Simulation summary

## SrZnSn₂ (space group P2₁/m, monoclinic)
HSE results
calculated band gap: 0.0 eV